1. rhombohedral perovskite lanthanum aluminate, missing oxygen atom: DD-RSH-CAM (remark: further charges may be stable) (+1/+2) level relative to the valence band maximum 4.28 eV, (+1/+2) level's depth below the conduction band minimum 2.18 eV, (0/+1) level relative to the valence band maximum 4.70 eV, donor ionization energy (0/+1) 1.76 eV
2. AgGaTe2 (space group I-42d), Te vacancy: DFT-HSE06 (0/+2) level relative to the valence band maximum 0.36 eV, (0/+2) level's depth below the conduction band minimum 0.92 eV, acceptor ionization energy (-1/0) 0.71 eV, (-1/0) level's depth below the conduction band minimum 0.56 eV, (-2/-1) level relative to the valence band maximum 0.89 eV, (-2/-1) level's depth below the conduction band minimum 0.38 eV
3. ZnSc$_{2}$O$_{4}$ spinel, zinc interstitial: DFT-HSE06 (remark: further charges may be stable) (0/+2) level relative to the valence band maximum 4.51 eV, (0/+2) level's depth below the conduction band minimum 0.37 eV
4. Cu$_{2}$TiTe$_{3}$ (space group C2/m), niobium at the titanium position: r2SCAN with HSE06 band edges (0/+1) level relative to the valence band maximum 0.26 eV, donor ionization energy (0/+1) 0.13 eV